Computed values

We ran ωB97M-V//r²SCAN+rVV10 on the reaction O-H* + Y(MeCp)3 → O-Y(MeCp)2* + MeCpH (Y(MeCp)3 = tris(methylcyclopentadienyl)yttrium) at a full inhibitor layer of butanethiol (bound by BuSH + OH* → C4H9S* + H2O; 3.3 per nm²) on a-HfO2 slab with 6.7 surface OH per nm² (1.19 nm² periodic slab model) (remark: not checked against measurements; a spectator ligand has slipped on or left its metal; a surface atom is drawn up, over an unknown barrier; an unconfirmed saddle; crowded by its periodic images; one patch of a glass that a learned potential made) and found that its activation barrier (from the adsorbed state) is 2.52 eV.